Within DFT (PBEsol), Pd2SmSb2 in P4/nmm is found to have a PBEsol gap of the bands other than f, at the valence in the Hubbard-I limit of 0.0 eV.
BaCsP in F-43m was studied in r2SCAN meta-GGA, where its formation energy equals -0.7 eV/atom.